Formula  System  Method  Remark  Maximum cross-section σ_max of the 1st of 3 O K-edge absorption peaks [Mb]  O K-edge XAS intensity at the top of peak 2 of 3 (as a cross section) [Mb]  σ_abs at the 3rd of 3 O K-edge peaks [Mb]
amorphous indium gallium zinc oxide with an atomic ratio of In:Ga:Zn = 5:1:6  O atom (neighbours Ga at 1.90 Å (which has 4 O), Zn at 2.07 Å (4 O), Zn at 2.19 Å (4 O), In at 2.28 Å (5 O)), defect-free, quenched sample 5, 1 eV broadening, energy scale calibrated to ZnO's measured peak  r2SCAN with a full core hole  not checked against measurements; a learned potential made the glass  0.91  1.00  0.40